{"formula": "orthorhombic perovskite sodium magnesium fluoride (101) grown on bixbyite lutetium oxide (100)", "xc": "r2SCAN+rVV10", "work of interfacial separation [J/m^2]": 1.36, "shortest interatomic distance across the interface [Å]": 2.00, "interface dipole potential step ΔV [eV]": 0.24}
{"formula": "orthorhombic ruthenium diphosphide (101) grown on rock-salt nickel oxide (100)", "xc": "r2SCAN+rVV10", "work of interfacial separation [J/m^2]": 1.39, "shortest interatomic distance across the interface [Å]": 2.35, "interface dipole potential step ΔV [eV]": 0.76}
{"formula": "orthorhombic germanium monosulfide (100) grown on tetragonal silver aluminum selenide (110)", "xc": "r2SCAN+rVV10", "work of interfacial separation [J/m^2]": 0.29, "shortest interatomic distance across the interface [Å]": 2.66, "interface dipole potential step ΔV [eV]": -0.34}
{"formula": "rhombohedral bismuth telluride (0001) grown on B1 magnesium oxide (100)", "xc": "r2SCAN+rVV10", "work of interfacial separation [J/m^2]": 0.32, "shortest interatomic distance across the interface [Å]": 3.42, "interface dipole potential step ΔV [eV]": 0.05}
{"formula": "In(101) on BaO-ended BaZrO3(001) (cubic perovskite structure)", "xc": "r2SCAN+rVV10", "remark": "this method failed a lab check: a work of adhesion's change between two substrates", "work of separation (WoS) [J/m^2]": 0.68, "min(W_sep, 2γ_metal) [J/m^2]": 0.68, "angle of contact [degrees]": 72}
{"formula": "orthorhombic potassium peroxide (010) grown on B1 magnesium oxide (100)", "xc": "r2SCAN+rVV10", "work of interfacial separation [J/m^2]": 0.38, "shortest interatomic distance across the interface [Å]": 2.30, "interface dipole potential step ΔV [eV]": -1.53}
{"formula": "orthorhombic AlGaN₂ (100) [wurtzite (11-20)] grown on tetragonal AlGaAs₂ (112) [zincblende (110)]", "xc": "r2SCAN+rVV10", "work of interfacial separation [J/m^2]": 1.26, "shortest interatomic distance across the interface [Å]": 1.90, "interface dipole potential step ΔV [eV]": -0.13}
{"formula": "trigonal praseodymium oxyselenide (0001) grown on chalcopyrite CuBS₂ (110)", "xc": "r2SCAN+rVV10", "work of interfacial separation [J/m^2]": 0.71, "shortest interatomic distance across the interface [Å]": 1.39, "interface dipole potential step ΔV [eV]": -1.25}
{"formula": "interface between palladium (001) and magnesium oxide (110)", "xc": "r2SCAN+rVV10", "remark": "this method failed a lab check: a work of adhesion's change between two substrates", "work of separation (WoS) [J/m^2]": 1.89, "min(W_sep, 2γ_metal) [J/m^2]": 1.89, "angle of contact [degrees]": 96, "observed": "Pd on MgO: work of adhesion 1.34 J/m² ((100) face, solid metal particles, ultrahigh vacuum, GISAXS particle shape)"}
{"formula": "δ-TaNi₃ (010) grown on CsCl-type VTc (110)", "xc": "r2SCAN+rVV10", "work of interfacial separation [J/m^2]": 5.19, "shortest interatomic distance across the interface [Å]": 2.33, "V_CPD [eV]": -0.10}
{"formula": "body-centered cubic tungsten (110) grown on rhombohedral B₁₃C₂ (011̄2)", "xc": "r2SCAN+rVV10", "work of interfacial separation [J/m^2]": 5.43, "shortest interatomic distance across the interface [Å]": 2.13, "V_CPD [eV]": -0.42}
{"formula": "interface between nickel (111) and β-gallia-structured gallium oxide (100)", "xc": "r2SCAN+rVV10", "remark": "this method failed a lab check: a work of adhesion's change between two substrates", "work of separation (WoS) [J/m^2]": 1.20, "min(W_sep, 2γ_metal) [J/m^2]": 1.20, "angle of contact [degrees]": 121}
{"formula": "cubic tantalum carbide (100) grown on tetragonal titanium trialuminide (001)", "xc": "r2SCAN+rVV10", "work of interfacial separation [J/m^2]": 2.74, "shortest interatomic distance across the interface [Å]": 2.18, "V_CPD [eV]": -0.69}
{"formula": "Cd(0001) on VB(101) (CrB structure)", "xc": "r2SCAN+rVV10", "work of separation (WoS) [J/m^2]": 1.81, "min(W_sep, 2γ_metal) [J/m^2]": 0.92, "angle of contact [degrees]": 0, "interfacial separation [Å]": 2.08}
{"formula": "bct indium (110) grown on tetragonal InGaP₂ (100) [zincblende (110)]", "xc": "r2SCAN+rVV10", "remark": "this method failed a lab check: work of separation", "work of interfacial separation [J/m^2]": 1.01}
{"formula": "cubic magnesium silicide (110) grown on orthorhombic silver metasilicate (011)", "xc": "r2SCAN+rVV10", "work of interfacial separation [J/m^2]": 2.60, "shortest interatomic distance across the interface [Å]": 1.97, "interface dipole potential step ΔV [eV]": -0.28}